First-principles data

Mg3Ti2O7 (space group Cmc21); PET-MAD-S 1.6 (machine-learned potential); V/N: 10.1 Å3/atom
WSSe (space group #156), biaxially strained by +1.6% in the (0001) plane; rev-vdW-DF2; V/N: 20.0 Å3/atom
ordered Si0.5Sn0.5 (space group #44); DFT (PBE); V/N: 29.3 Å3/atom
ordered Sc0.8Al0.2N (space group #166), biaxially strained by -2.4% in the (0001) plane; DFT (PBE); V/N: 10.5 Å3/atom